{"compound": "4H-SiC", "system": "missing silicon atom paired with vanadium replacing silicon, 4H polytype, charge -1, spin 1, on the hexagonal site of Si and the quasi-cubic site of Si, about Cs symmetry, nucleus: Si with 4 C at 1.84 to 1.90 Å, 1.84 Å from the atom with the most spin", "method": "DFT-HSE06", "remark": "the isotropic part lacks core polarization", "principal ²⁹Si hyperfine value (smallest in size) [MHz]": 13.5, "principal ²⁹Si hyperfine value (middle in size) [MHz]": 13.5, "principal ²⁹Si hyperfine value (largest in size) [MHz]": 14.0}